Computed values

r²SCAN-L predicts that Cu at the Au position (5-fold site) in Al4 Au2 Si1 Y1 (space group P4/nmm) (1 out of 8) has a density of states within about 0.4 eV of the Fermi level of 0.218 states/eV per atom.
r²SCAN+D4 predicts that Cs substituting for Ba in Ba2SrAu (space group P4/mmm) (1 in 16) has a density of states within about 0.4 eV of the Fermi level of 0.995 states/eV per atom.